Computed values

compound & symmetry & case & functional & remark & result \\
\hline
Ba2LaNbO6 & C2/m & K on Ba's site & HSE06 & - & E(−1/+1) - E_VBM 1.03 eV; E_CBM - E(−1/+1) 3.55 eV \\
inverse spinel MgGa2O4 & No. 74 & Cl_{O} defect, site 8i at 0.24 0.25 0.0 & r²SCAN with HSE06 band edges & - & E(0/+1) - E_VBM 4.51 eV; E_CBM - E(0/+1) 0.04 eV \\
Cu2ScGaO4 & No. 164 & F_{O} defect, site 2d at 1/3 2/3 0.09 & HSE06 & - & E(0/+1) - E_VBM 2.46 eV; E_CBM - E(0/+1) 0.06 eV \\
thortveitite-type Sc2Ge2O7 & - & H_{i} defect & HSE06 & The perfect crystal gains by a distortion that a defect or a carrier set off in another calculation, so it is probably unstable at 0 K, and these numbers are for the undistorted form & E(−1/+1) - E_VBM 4.47 eV; E_CBM - E(−1/+1) 1.87 eV \\
rutile SnO2 & No. 136 & Cr_{Sn} defect & HSE06 & further charges may be stable & E(0/+1) - E_VBM 0.46 eV; E_CBM - E(0/+1) 2.38 eV; E(−1/0) - E_VBM 1.66 eV; E_CBM - E(−1/0) 1.18 eV \\
Ca2GeSiN4 & No. 82 & La_{Ca} defect, site 2a at 0 0 0 & HSE06 & - & E(−1/+1) - E_VBM 3.95 eV; E_CBM - E(−1/+1) 1.06 eV; E(−3/−1) - E_VBM 4.31 eV; E_CBM - E(−3/−1) 0.70 eV \\
theta-Al2O3 & C2/m & Mg on Al's site next to a vacancy of Al & HSE06 & Mg_Al–v_Al(+2) can rearrange into a lower defect; the host may rearrange around Mg_Al–v_Al(+2); the host may rearrange around Mg_Al–v_Al(+1); Mg_Al–v_Al can rearrange into a lower defect & E(+1/+2) - E_VBM 0.25 eV; E_CBM - E(+1/+2) 6.32 eV \\
cubic diamond (C) & - & P_{C}–C_{i} pair & HSE06 & P_C–C_i(+1) is lower with its parts further apart; the host may rearrange around P_C–C_i(-1) & E(−1/+1) - E_VBM 2.13 eV; E_CBM - E(−1/+1) 3.17 eV \\
Ca2P2S6 & No. 14 & V_{Ca} defect & r²SCAN with HSE06 band edges & further charges may be stable & E(−2/0) - E_VBM 0.77 eV; E_CBM - E(−2/0) 3.45 eV \\
1T-SnSe2 & No. 164 & Br_{Se} defect & HSE06 & - & E(0/+1) - E_VBM 1.28 eV; E_CBM - E(0/+1) 0.02 eV \\
Na4GeO4 & No. 2 & N_{O} defect, site 2i at 0.35 0.85 0.93 & r²SCAN with HSE06 band edges & - & E(0/+1) - E_VBM 1.19 eV; E_CBM - E(0/+1) 3.47 eV; E(−1/0) - E_VBM 3.17 eV; E_CBM - E(−1/0) 1.48 eV \\
ZnTe & F-43m & Al on Zn's site next to interstitial H & r2SCAN & - & E(0/+2) - E_VBM 0.15 eV \\
La2GaN3 & No. 15 & H_{i} defect & r²SCAN with HSE06 band edges & further charges may be stable & E(−1/+1) - E_VBM 1.80 eV; E_CBM - E(−1/+1) 0.83 eV \\
HgZn2S3 & No. 43 & Al_{Zn} defect, site 8a at 0 0 1.0 & r²SCAN with HSE06 band edges & - & E(0/+1) - E_VBM 2.09 eV; E_CBM - E(0/+1) 0.02 eV \\
α-SnO & No. 129 & Y_{Sn}–H_{i} pair & r2SCAN & at or just beyond a band edge in HSE06 & E(0/+2) - E_VBM -0.36 eV \\
ordered Hf0.5Zr0.5O2 & No. 7 & Mg_{Hf}–H_{i} pair, an ordered alloy & HSE06 & the host may rearrange around Mg_Hf–H_i(+2); a lower state of Mg_Hf–H_i(+2) may be missing; the host may rearrange around Mg_Hf–H_i(+1) & E(+1/+2) - E_VBM 0.54 eV; E_CBM - E(+1/+2) 5.04 eV \\